Computed values

formula, space group, method, remark, net magnetic moment [μB per atom]
Cs4ZnSe3, P213, r2SCAN+rVV10, -, 0.0
Ti4WN5, I4/m, r²SCAN, -, 0.0
tetragonal Pr2SeS2, I-42d, r2SCAN+rVV10, 4f moments left out, 0.0
ScMo3N6, P6322, r²SCAN, -, 0.0
orthorhombic Hf3GeSi5, Cmcm, GGA-PBEsol, -, 0.0
triclinic EuIn11Ge6Te35I, P1, r2SCAN+rVV10, the magnetic order is undecided, 0.1
BaAc5Sb2Te3S, P4/mmm, r2SCAN+rVV10, -, 0.0
K3MoO4(OH), Pnma, HSE, -, 0.0
trigonal Zn3In2Ge3Te9, P3m1, r2SCAN+rVV10, -, 0.0
cubic BaIn2O4, Fd-3m, r²SCAN, -, 0.0
Pd5ZnI, P4/mmm, GGA-PBEsol, -, 0.0
hexagonal Ru4B3, P63mc, r²SCAN, -, 0.0
AgHfIrS4, Ima2, r2SCAN+rVV10, -, 0.0
orthorhombic Al2VO4, Pnma, r2SCAN+U, -, 0.0
cubic Ru2HfAl, Fm-3m, r²SCAN, -, 0.0
triclinic Bi2Ge2S7, P1, r2SCAN+rVV10, -, 0.0